First-principles data

Q: What does DFT-r2SCAN give for Ca$_3$Zn$_3$Cd in Imm2?
A: The mass per unit volume is 4.016 g/cm³, the average nearest-neighbor distance ⟨d$_{NN}$⟩ is 2.861 Å, the unit cell dimension a is 3.971 Å, the cell length b is 4.489 Å, the cell length c is 19.89 Å and the mean interatomic distance between zinc and its 2 nearest neighbouring atoms is 2.630 Å.

Q: What does DFT-PBEsol give for Mg$_2$CdS$_2$Se(100) in Cmc2$_1$ (12.3 Å slab)?
A: The valence band maximum below the vacuum level is 6.22 eV.

Q: What does DFT-r2SCAN give for Mg$_2$AgAuIn$_2$Te$_6$ in P1 (remark: doubtful)?
A: The m$_h$* (harmonic average over directions) is 0.216 m₀.

Q: What does SOGGA give for Zr$_5$Pb$_3$Se in P6$_3$/mcm?
A: The electronic DOS in a window of about ±0.4 eV centered on the Fermi energy is 0.538 states/eV per atom.

Task: estimate the r2SCAN+rVV10 result for Cu4Al7NiO16 in C2221 (middle pair) (remark: doubtful: it includes the strain energy of another functional's geometry).
Answer: pairwise interaction energy ΔE$_{int}$ (positive = repulsive) 0.345 eV

Task: estimate the DFT-HSE06 result for pyrite-type PbO$_2$(001) (5.4 Å slab).
Answer: calculated minimum direct band gap 1.595 eV

Q: What does DFT-PBEsol give for La substituting for Sr in Ba5Sr2Ca5 in C2/m (1 in 6)?
A: The substitution energy is 0.52 eV.

Task: estimate the r2SCAN+D3(BJ) result for a 2D form of AsS$_2$ in C2 (1-layer-thick film).
Answer: valence band maximum below the vacuum level 5.90 eV